Computed values

When the molybdenum phosphide Mo3P (I-42m) (biaxial ε_∥ = +1%, (001) plane) is calculated with GGA-PBE, the lattice strain Δd/d_0 of the (001) planes is -0.860 %.
When hexagonal K3Sb (external pressure of 3 GPa) is calculated with GW (G0W0 from PBEsol), the calculated band gap is 1.12 eV. Experiment gives K3Sb (hexagonal, P63/mmc) a band gap of 1.1 eV (n-type photocathode).